ZrTi3Se8 [R-3m] | rVV10 | bulk modulus: 34 GPa
S6 Sn1 Ta1 Ti1 [P3m1], under uniaxial strain of +1% in the [11-20] direction, other dimensions fixed | r²SCAN+D3(BJ) | mean distance to the nearest neighbour: 2.480 Å